vapor-phase conversion of Sn(CH3)4 and CF3 into Sn(CH2)(CH3)3 and CHF3 by an abstraction mechanism / ωB97X-D3(BJ) / first product's Hirshfeld charge on tin: 0.51 e / length of the new carbon–hydrogen bond in the second reaction product: 1.10 angstrom / Mayer bond order between the newly bonded C and H atoms in the second product: 0.99 / Hirshfeld charge at the C center of the second product: 0.21 e